First-principles data

- ScFe<sub>2</sub>CaN<sub>3</sub> (R3m, No. 160): r2SCAN maximum atomic magnetic moment μ<sub>max</sub> 2.90 μ_B, μ_0M_s 0.00 T, absolute value of the spin polarization at E<sub>F</sub> 0.00 %, magnetic energy difference ΔE = E<sub>other</sub> − E<sub>FM</sub> (lowest-energy other order) -196 meV per magnetic atom
- AlFe<sub>2</sub>TaC<sub>2</sub> (P6<sub>3</sub>/mmc, No. 194): r2SCAN maximum atomic magnetic moment μ<sub>max</sub> 1.33 μ_B, μ_0M_s 0.00 T, absolute value of the spin polarization at E<sub>F</sub> 0.00 %, magnetic energy difference ΔE = E<sub>other</sub> − E<sub>FM</sub> (lowest-energy other order) -45 meV per magnetic atom
- Sc3Si (Pnma): r2SCAN (remark: the magnetic order is undecided) maximum atomic magnetic moment μ<sub>max</sub> 0.34 μ_B, μ_0M_s 0.00 T, absolute value of the spin polarization at E<sub>F</sub> 0.00 %, magnetic energy difference ΔE = E<sub>other</sub> − E<sub>FM</sub> (lowest-energy other order) -3 meV per magnetic atom
- FeSrF<sub>5</sub> (C2/c, No. 15): r2SCAN maximum atomic magnetic moment μ<sub>max</sub> 3.97 μ_B, μ_0M_s 0.00 T, magnetic energy difference ΔE = E<sub>other</sub> − E<sub>FM</sub> (lowest-energy other order) -52 meV per magnetic atom
- MnAl2Sn (P42/mnm): r2SCAN maximum atomic magnetic moment μ<sub>max</sub> 2.29 μ_B, μ_0M_s 0.00 T, absolute value of the spin polarization at E<sub>F</sub> 0.00 %, magnetic energy difference ΔE = E<sub>other</sub> − E<sub>FM</sub> (lowest-energy other order) -71 meV per magnetic atom
- layered perovskite MoSr<sub>2</sub>O<sub>4</sub>: r2SCAN maximum atomic magnetic moment μ<sub>max</sub> 0.85 μ_B, μ_0M_s 0.00 T, absolute value of the spin polarization at E<sub>F</sub> 0.00 %, magnetic energy difference ΔE = E<sub>other</sub> − E<sub>FM</sub> (lowest-energy other order) -72 meV per magnetic atom
- AlVTi<sub>2</sub> (Cmcm, No. 63): r2SCAN maximum atomic magnetic moment μ<sub>max</sub> 1.94 μ_B, μ_0M_s 0.34 T, absolute value of the spin polarization at E<sub>F</sub> 59 %, magnetic energy difference ΔE = E<sub>other</sub> − E<sub>FM</sub> (lowest-energy other order) 40 meV per magnetic atom
- NiTeSe5 (P1): r2SCAN+rVV10 (remark: the magnetic order is undecided) maximum atomic magnetic moment μ<sub>max</sub> 0.60 μ_B, μ_0M_s 0.01 T, absolute value of the spin polarization at E<sub>F</sub> 4 %, magnetic energy difference ΔE = E<sub>other</sub> − E<sub>FM</sub> (lowest-energy other order) 0.0 meV per magnetic atom
- ZrCr<sub>2</sub>O<sub>4</sub> (I4<sub>1</sub>/a, No. 88): r2SCAN maximum atomic magnetic moment μ<sub>max</sub> 2.74 μ_B, μ_0M_s 0.00 T, magnetic energy difference ΔE = E<sub>other</sub> − E<sub>FM</sub> (lowest-energy other order) -313 meV per magnetic atom
- ErFe3N4 (P4/mmm): r2SCAN (remark: 4f moments left out) maximum atomic magnetic moment μ<sub>max</sub> 2.45 μ_B, μ_0M_s 0.00 T, absolute value of the spin polarization at E<sub>F</sub> 0.00 %, magnetic energy difference ΔE = E<sub>other</sub> − E<sub>FM</sub> (lowest-energy other order) -134 meV per magnetic atom
- Al<sub>2</sub>Fe<sub>3</sub>Sc (C2/m, No. 12): r2SCAN maximum atomic magnetic moment μ<sub>max</sub> 2.49 μ_B, μ_0M_s 0.81 T, absolute value of the spin polarization at E<sub>F</sub> 39 %, magnetic energy difference ΔE = E<sub>other</sub> − E<sub>FM</sub> (lowest-energy other order) 42 meV per magnetic atom
- ZrSc<sub>2</sub>Y<sub>2</sub>P<sub>3</sub> (P4/nmm, No. 129): r2SCAN+rVV10 maximum atomic magnetic moment μ<sub>max</sub> 0.62 μ_B, μ_0M_s 0.00 T, absolute value of the spin polarization at E<sub>F</sub> 0.00 %
- Ag<sub>2</sub>SiO<sub>5</sub> (P-1, No. 2): r2SCAN maximum atomic magnetic moment μ<sub>max</sub> 0.56 μ_B, μ_0M_s 0.00 T, absolute value of the spin polarization at E<sub>F</sub> 0.00 %, magnetic energy difference ΔE = E<sub>other</sub> − E<sub>FM</sub> (lowest-energy other order) -23 meV per magnetic atom
- NiPd6Hg5 (P4/mmm): r2SCAN maximum atomic magnetic moment μ<sub>max</sub> 1.11 μ_B, μ_0M_s 0.00 T, absolute value of the spin polarization at E<sub>F</sub> 0.00 %, magnetic energy difference ΔE = E<sub>other</sub> − E<sub>FM</sub> (lowest-energy other order) -11 meV per magnetic atom
- GdOs3B2 (P6/mmm): r2SCAN maximum atomic magnetic moment μ<sub>max</sub> 7.08 μ_B, μ_0M_s 0.97 T, absolute value of the spin polarization at E<sub>F</sub> 5 %, magnetic energy difference ΔE = E<sub>other</sub> − E<sub>FM</sub> (lowest-energy other order) 22 meV per magnetic atom
- Zn<sub>2</sub>RhCo<sub>2</sub> (I4/mmm, No. 139): optB86b-vdW maximum atomic magnetic moment μ<sub>max</sub> 1.64 μ_B, μ_0M_s 0.60 T, absolute value of the spin polarization at E<sub>F</sub> 50 %, magnetic energy difference ΔE = E<sub>other</sub> − E<sub>FM</sub> (lowest-energy other order) 21 meV per magnetic atom
- Nb4Fe4BeAl15 (P-4m2): r2SCAN maximum atomic magnetic moment μ<sub>max</sub> 2.65 μ_B, μ_0M_s 0.00 T, absolute value of the spin polarization at E<sub>F</sub> 0.00 %, magnetic energy difference ΔE = E<sub>other</sub> − E<sub>FM</sub> (lowest-energy other order) -62 meV per magnetic atom
- ZnFe<sub>4</sub>V<sub>2</sub>Si (P4/mmm, No. 123): r2SCAN maximum atomic magnetic moment μ<sub>max</sub> 2.01 μ_B, μ_0M_s 0.00 T, absolute value of the spin polarization at E<sub>F</sub> 0.00 %, magnetic energy difference ΔE = E<sub>other</sub> − E<sub>FM</sub> (lowest-energy other order) -7 meV per magnetic atom
- Ge5RuO12 (Cmmm): r2SCAN maximum atomic magnetic moment μ<sub>max</sub> 1.12 μ_B, μ_0M_s 0.00 T, magnetic energy difference ΔE = E<sub>other</sub> − E<sub>FM</sub> (lowest-energy other order) -9 meV per magnetic atom
- IrHfAg<sub>2</sub>O<sub>5</sub> (C2/m, No. 12): r2SCAN maximum atomic magnetic moment μ<sub>max</sub> 0.59 μ_B, μ_0M_s 0.00 T, absolute value of the spin polarization at E<sub>F</sub> 0.00 %, magnetic energy difference ΔE = E<sub>other</sub> − E<sub>FM</sub> (lowest-energy other order) -27 meV per magnetic atom
- Sc<sub>3</sub>Ge (Cmcm, No. 63): r2SCAN maximum atomic magnetic moment μ<sub>max</sub> 0.30 μ_B, μ_0M_s 0.00 T, absolute value of the spin polarization at E<sub>F</sub> 0.00 %, magnetic energy difference ΔE = E<sub>other</sub> − E<sub>FM</sub> (lowest-energy other order) -26.9 meV per magnetic atom
- Pd<sub>3</sub>Ni<sub>2</sub> (I4/mmm, No. 139): r2SCAN maximum atomic magnetic moment μ<sub>max</sub> 1.03 μ_B, μ_0M_s 0.51 T, absolute value of the spin polarization at E<sub>F</sub> 77 %, magnetic energy difference ΔE = E<sub>other</sub> − E<sub>FM</sub> (lowest-energy other order) 10 meV per magnetic atom
- Co<sub>2</sub>CaB<sub>2</sub>N (I4/mmm, No. 139): r2SCAN maximum atomic magnetic moment μ<sub>max</sub> 0.93 μ_B, μ_0M_s 0.00 T, absolute value of the spin polarization at E<sub>F</sub> 0.00 %, magnetic energy difference ΔE = E<sub>other</sub> − E<sub>FM</sub> (lowest-energy other order) -28 meV per magnetic atom
- GaFeN<sub>2</sub> (P3m1, No. 156): r2SCAN maximum atomic magnetic moment μ<sub>max</sub> 3.35 μ_B, μ_0M_s 0.00 T, magnetic energy difference ΔE = E<sub>other</sub> − E<sub>FM</sub> (lowest-energy other order) -542 meV per magnetic atom
- WNi<sub>2</sub>O<sub>5</sub> (P-1, No. 2): r2SCAN+U maximum atomic magnetic moment μ<sub>max</sub> 1.70 μ_B, μ_0M_s 0.26 T, magnetic energy difference ΔE = E<sub>other</sub> − E<sub>FM</sub> (lowest-energy other order) -28 meV per magnetic atom
- NaTcO<sub>5</sub>As (Pna2<sub>1</sub>, No. 33): r2SCAN maximum atomic magnetic moment μ<sub>max</sub> 1.50 μ_B, μ_0M_s 0.00 T, magnetic energy difference ΔE = E<sub>other</sub> − E<sub>FM</sub> (lowest-energy other order) -126 meV per magnetic atom
- Co<sub>4</sub>Mg<sub>3</sub>Ge<sub>3</sub> (P4/nmm, No. 129): r2SCAN maximum atomic magnetic moment μ<sub>max</sub> 2.12 μ_B, μ_0M_s 0.18 T, absolute value of the spin polarization at E<sub>F</sub> 12 %
- Mo<sub>2</sub>Ba<sub>3</sub>O<sub>7</sub> (I4/mmm, No. 139): r2SCAN+U maximum atomic magnetic moment μ<sub>max</sub> 1.04 μ_B, μ_0M_s 0.00 T, magnetic energy difference ΔE = E<sub>other</sub> − E<sub>FM</sub> (lowest-energy other order) -108 meV per magnetic atom
- MoNi<sub>2</sub>O<sub>5</sub> (Cc, No. 9): r2SCAN+U maximum atomic magnetic moment μ<sub>max</sub> 1.66 μ_B, μ_0M_s 0.00 T, magnetic energy difference ΔE = E<sub>other</sub> − E<sub>FM</sub> (lowest-energy other order) -11 meV per magnetic atom
- LaMnHfO5 (Cc): r2SCAN+U (remark: the magnetic order is undecided) maximum atomic magnetic moment μ<sub>max</sub> 3.59 μ_B, μ_0M_s 0.48 T, absolute value of the spin polarization at E<sub>F</sub> 100 %, magnetic energy difference ΔE = E<sub>other</sub> − E<sub>FM</sub> (lowest-energy other order) 0.0 meV per magnetic atom
- NbCr<sub>2</sub>N<sub>2</sub> (P-3, No. 147): r2SCAN+rVV10 maximum atomic magnetic moment μ<sub>max</sub> 1.94 μ_B, μ_0M_s 0.00 T, absolute value of the spin polarization at E<sub>F</sub> 0.00 %
- V<sub>2</sub>Ta<sub>4</sub>Sr<sub>5</sub>Ba<sub>2</sub>O<sub>21</sub> (R32, No. 155): r2SCAN (remark: the magnetic order is undecided) maximum atomic magnetic moment μ<sub>max</sub> 0.83 μ_B, μ_0M_s 0.05 T, absolute value of the spin polarization at E<sub>F</sub> 100 %, magnetic energy difference ΔE = E<sub>other</sub> − E<sub>FM</sub> (lowest-energy other order) 0.0 meV per magnetic atom